Simulation summary

1. Na2Li6PtO6 (R-3): r2SCAN meta-GGA distance to the next valence band 0.05 eV
2. K3TaCl2F6 (P-3m1): r2SCAN meta-GGA distance to the next valence band 0.00 eV
3. SnSr4N4 (P-1): r2SCAN meta-GGA distance to the next valence band 0.06 eV
4. Pt2Li5H9 (I4/mcm): r2SCAN meta-GGA distance to the next valence band 0.50 eV
5. PaBa2Rb3O6 (C2/m): r2SCAN meta-GGA distance to the next valence band 0.05 eV
6. C14H15N5O6 (Pc): r2SCAN+rVV10 distance to the next valence band 0.00 eV
7. N7H5 (P2_1/c): r2SCAN+rVV10 distance to the next valence band 0.00 eV
8. C23H19N3S2 (C2): r2SCAN+rVV10 distance to the next valence band 0.06 eV
9. Ti2NiPdGe2 (Pm): r2SCAN meta-GGA distance to the next valence band 0.01 eV
10. YNbO8Se2 (Cmce): r2SCAN meta-GGA distance to the next valence band 0.00 eV
11. BiTlS2 (R-3m): r2SCAN+rVV10 distance to the next valence band 1.68 eV
12. HfSc3Rb3S8 (R-3m): r2SCAN+rVV10 distance to the next valence band 0.00 eV